DFT results

Calculations on Cu2ZnSnSe4 (I-42m) with HSE06+SOC yield a m_e* (lightest direction) of 0.096 mₑ, an electron effective mass along the heaviest direction of 0.097 mₑ, a m*_DOS (electrons) of 0.086 mₑ, a conduction-band effective DOS at 300 K of 6.4e+17 per cm³, an effective hole mass of 0.67 mₑ and a hole effective mass along the lightest direction of 0.64 mₑ.
With DFT-HSE06, we obtain for PdO2 (P42/mnm, no. 136) a m_e* (lightest direction) of 0.18 mₑ, an electron effective mass along the heaviest direction of 0.43 mₑ, a m*_DOS (electrons) of 0.24 mₑ, a conduction-band effective DOS at 300 K of 2.9e+18 per cm³, an effective hole mass of 2.1 mₑ and a hole effective mass along the lightest direction of 1.4 mₑ.
With DFT-HSE06, we obtain for Co2N (Pnnm, no. 58) a m_e* (lightest direction) of 0.45 mₑ, an electron effective mass along the heaviest direction of 2.3 mₑ, a m*_DOS (electrons) of 2.6 mₑ, a conduction-band effective DOS at 300 K of 1e+20 per cm³, an effective hole mass of 0.62 mₑ and a hole effective mass along the lightest direction of 0.47 mₑ.
With HSE06+SOC, we obtain for HgIn4As4Se (R3m, no. 160) a m_e* (lightest direction) of 0.027 mₑ, an electron effective mass along the heaviest direction of 0.033 mₑ, a m*_DOS (electrons) of 0.025 mₑ, a conduction-band effective DOS at 300 K of 1e+17 per cm³, an effective hole mass of 0.34 mₑ and a hole effective mass along the lightest direction of 0.25 mₑ.
With HSE06+SOC, we obtain for ordered Cd0.5Zn0.5SnSb2 (I-4, no. 82) a m_e* (lightest direction) of 0.021 mₑ, an electron effective mass along the heaviest direction of 0.022 mₑ, a m*_DOS (electrons) of 0.016 mₑ, a conduction-band effective DOS at 300 K of 5.2e+16 per cm³, an effective hole mass of 0.30 mₑ and a m*_DOS,h of 0.37 mₑ.
Calculations on Ag3AsSe4 (I-42m, no. 121) with HSE06+SOC yield a m_e* (lightest direction) of 0.098 mₑ, an electron effective mass along the heaviest direction of 0.099 mₑ, a m*_DOS (electrons) of 0.087 mₑ, a conduction-band effective DOS at 300 K of 6.5e+17 per cm³, an effective hole mass of 0.80 mₑ and a hole effective mass along the lightest direction of 0.70 mₑ.
With HSE06+SOC, we obtain for mohite (Cu2SnS3) a m_e* (lightest direction) of 0.13 mₑ, an electron effective mass along the heaviest direction of 0.15 mₑ, a m*_DOS (electrons) of 0.13 mₑ, a conduction-band effective DOS at 300 K of 1.1e+18 per cm³, an effective hole mass of 0.56 mₑ and a hole effective mass along the lightest direction of 0.24 mₑ. As measured, Cu2SnS3 (phase not stated) has a hole mass of 1.8 m_e.
With HSE06+SOC, we obtain for BiTe2 (C2/m, no. 12) a m_e* (lightest direction) of 0.053 mₑ, an electron effective mass along the heaviest direction of 0.69 mₑ, a m*_DOS (electrons) of 0.17 mₑ, a conduction-band effective DOS at 300 K of 1.7e+18 per cm³, an effective hole mass of 0.18 mₑ and a hole effective mass along the lightest direction of 0.13 mₑ.
With HSE06+SOC, we obtain for Ba3RuO7 (P4/mbm) a m_e* (lightest direction) of 1.6 mₑ, an electron effective mass along the heaviest direction of 3.4 mₑ, a m*_DOS (electrons) of 1.9 mₑ, a conduction-band effective DOS at 300 K of 6.5e+19 per cm³, an effective hole mass of 1.7 mₑ and a hole effective mass along the lightest direction of 1.5 mₑ.
Calculations on CuGe2P3 (Imm2, no. 44) with HSE06+SOC yield a m_e* (lightest direction) of 0.13 mₑ, an electron effective mass along the heaviest direction of 0.34 mₑ, a m*_DOS (electrons) of 0.33 mₑ, a conduction-band effective DOS at 300 K of 4.7e+18 per cm³, an effective hole mass of 0.32 mₑ and a hole effective mass along the lightest direction of 0.14 mₑ. As measured, CuGe2P3 (F-43m) has a hole mass of 0.56 m_e (optical effective mass, p-type, Hall and infrared reflectivity).
With HSE06+SOC, we obtain for AgCuHgSnSe4 (I-4) a m_e* (lightest direction) of 0.047 mₑ, an electron effective mass along the heaviest direction of 0.075 mₑ, a m*_DOS (electrons) of 0.045 mₑ, a conduction-band effective DOS at 300 K of 2.4e+17 per cm³, an effective hole mass of 0.51 mₑ and a hole effective mass along the lightest direction of 0.44 mₑ.
Calculations on V3S4 (P63/m, no. 176) with DFT-HSE06 yield a m_e* (lightest direction) of 1.9 mₑ, an electron effective mass along the heaviest direction of 3.5 mₑ, a m*_DOS (electrons) of 3.3 mₑ, a conduction-band effective DOS at 300 K of 1.5e+20 per cm³, an effective hole mass of 3.6 mₑ and a hole effective mass along the lightest direction of 3.3 mₑ.